a-InGaZnO₄, O atom (bonded to 1 In, 1 Ga and 1 Zn; 3.68 Å from the defect) at an O vacancy (charge 0; the missing O was bonded to 1 Ga and 3 Zn; nearest metals Ga at 1.5 Å, Zn at 1.5 Å, Zn at 2.6 Å, Zn at 2.7 Å and Ga at 3.6 Å) by HSE06 on r²SCAN geometries (remark: such values missed their lab check; a learned potential made the glass) => quadrupole coupling C_Q of ¹⁷O 5.11 MHz
amorphous In-Ga oxide (In:Ga = 3:1), O atom (neighbours Ga at 1.84 Å (which has 4 O), In at 2.10 Å (6 O), In at 2.17 Å (6 O); 2.51 Å from the defect) at an O vacancy (charge 0; the missing O was bonded to 1 In and 2 Ga; nearest metals Ga at 1.5 Å, In at 1.9 Å, Ga at 2.4 Å, Ga at 2.7 Å and Ga at 3.5 Å) by r2SCAN (remark: such values missed their lab check; a learned potential made the glass) => quadrupole coupling C_Q of ¹⁷O 4.83 MHz, field-gradient asymmetry η 0.43
amorphous Ga-Zn oxide (Ga:Zn = 1:5), O atom (bonded to 2 Ga and 1 Zn at 1.83 to 2.13 Å), defect-free, quenched sample 1 by HSE06 on r²SCAN geometries (remark: such values missed their lab check; a learned potential made the glass; the sign means little, as η is near 1) => quadrupole coupling C_Q of ¹⁷O -5.59 MHz
In-Ga-Zn oxide (amorphous, 3:1:1 metal atomic ratio), O atom (bonded to 2 In and 1 Ga; 2.73 Å from the defect) at an O vacancy (charge 0; the missing O was bonded to 3 In and 1 Ga; nearest metals In at 2.1 Å, In at 2.1 Å, Ga at 2.2 Å, In at 2.4 Å and In at 2.6 Å) by r2SCAN (remark: such values missed their lab check; a learned potential made the glass; it may ionize in a larger cell; the sign means little, as η is near 1) => quadrupole coupling C_Q of ¹⁷O -4.02 MHz, field-gradient asymmetry η 0.97
In-Ga-Zn oxide (amorphous, 2:1:3 metal atomic ratio), O atom (bonded to 1 In and 3 Zn; 3.14 Å from the defect) at interstitial H (charge -1; as H on metal; nearest metals In at 1.8 Å, In at 2.5 Å, In at 2.9 Å, In at 3.2 Å and Zn at 3.3 Å) by LAK on r²SCAN geometries (remark: such values missed their lab check; a learned potential made the glass; usually not the lowest form at this charge) => quadrupole coupling C_Q of ¹⁷O -2.56 MHz
In-Ga-Zn oxide (amorphous, 1:1:4 metal atomic ratio), O atom (bonded to 1 In and 4 Zn; to 1 In and 3 Zn without the defect; 3.52 Å from the defect) at an O vacancy (charge +2; the missing O was bonded to 2 In, 1 Ga and 1 Zn; nearest metals In at 1.9 Å, Zn at 2.0 Å, Ga at 2.4 Å, In at 2.6 Å and Zn at 3.2 Å) by HSE06 on r²SCAN geometries (remark: such values missed their lab check; a learned potential made the glass) => quadrupole coupling C_Q of ¹⁷O -2.59 MHz
a-Ga₂O₃, O atom (bonded to 4 Ga at 1.85 to 2.10 Å), quenched, defect-free, sample ID 4 by r2SCAN (remark: such values missed their lab check; a learned potential made the glass) => quadrupole coupling C_Q of ¹⁷O 2.83 MHz, field-gradient asymmetry η 0.66
In-Ga-Zn oxide (amorphous, 5:1:6 metal atomic ratio), O atom (bonded to 2 In and 2 Zn; to 2 In and 1 Zn without the defect; 3.50 Å from the defect) at an O vacancy holding one H (charge +1; as H on metal; the missing O was bonded to 2 In and 2 Zn; nearest metals Zn at 2.0 Å, In at 2.2 Å, Zn at 2.2 Å, In at 2.3 Å and Ga at 3.7 Å) by LAK on r²SCAN geometries (remark: such values missed their lab check; a learned potential made the glass) => quadrupole coupling C_Q of ¹⁷O -3.18 MHz